Calculated properties

At the r2SCAN+rVV10 level, mercury polonide [Fm3̄m, cubic] shows a net spin moment of 0.00 Bohr magnetons per atom. At the r2SCAN+rVV10 level, MgInBr₃ [R3̄, rhombohedral] shows a net spin moment of 0.00 Bohr magnetons per atom. According to DFT-r2SCAN, B2 LaHg has a net spin moment of 0.19 Bohr magnetons per atom. According to DFT-r2SCAN, BC₂N [Pmm2, orthorhombic] has a net spin moment of 0.00 Bohr magnetons per atom. According to DFT-PBEsol, CaAlGe [P6₃mc, hexagonal] has a net spin moment of 0.00 Bohr magnetons per atom. According to vdW-DF-cx, MoNCl [C2/m] has a net spin moment of 0.00 Bohr magnetons per atom. According to r2SCAN+rVV10, LuAgCd₃Te₅ [P3m1, trigonal] has a net spin moment of 0.00 Bohr magnetons per atom. At the r2SCAN+rVV10 level, cesium strontium chloride [Pnma, orthorhombic] shows a net spin moment of 0.00 Bohr magnetons per atom.